Formula & Symmetry & Case & Theory & Result \\
\hline
tetragonal Sr$_7$Fe$_2$Al$_2$Ti$_4$As$_2$O$_{17}$ & #139 & u: 7.2, double counting: fixed, bands: pbesol, kelvin: 600 & PBEsol+DMFT at 600 K with U = 7.2 eV and a fixed double counting, paramagnetic & calculated paramagnetic-phase band gap from dynamical mean-field theory 0.0 eV; mass renormalisation factor within DMFT 3.06; DMFT electronic specific heat coefficient per formula unit 26.5 mJ/(mol K²); maximum single-axis long-lived local moment of the paramagnetic phase from DMFT 1.29 μ_B; largest single-axis instantaneous local moment from dynamical mean-field theory 2.17 μ_B \\
Ti3VRu4Os4Ge4 & P-43m & double counting: fixed, bands: r2scan, kelvin: 600 & r²SCAN+DMFT at 600 K with a fixed double counting, paramagnetic & calculated paramagnetic-phase band gap from dynamical mean-field theory 0.0 eV; maximum single-axis long-lived local moment of the paramagnetic phase from DMFT 0.86 μ_B; largest single-axis instantaneous local moment from dynamical mean-field theory 1.88 μ_B \\
orthorhombic Ca$_3$LaNi$_2$Co$_2$N$_4$ & #35 & double counting: fixed, bands: r2scan, kelvin: 600 & r²SCAN+DMFT at 600 K with a fixed double counting, paramagnetic & calculated paramagnetic-phase band gap from dynamical mean-field theory 0.0 eV; maximum single-axis long-lived local moment of the paramagnetic phase from DMFT 0.94 μ_B; largest single-axis instantaneous local moment from dynamical mean-field theory 1.61 μ_B \\
tetragonal TaCo$_6$Ni & #123 & double counting: fixed, bands: pbesol, kelvin: 600 & PBEsol+DMFT at 600 K with a fixed double counting, paramagnetic & calculated paramagnetic-phase band gap from dynamical mean-field theory 0.0 eV; mass renormalisation factor within DMFT 2.01; DMFT electronic specific heat coefficient per formula unit 101.8 mJ/(mol K²); maximum single-axis long-lived local moment of the paramagnetic phase from DMFT 1.03 μ_B; largest single-axis instantaneous local moment from dynamical mean-field theory 1.69 μ_B \\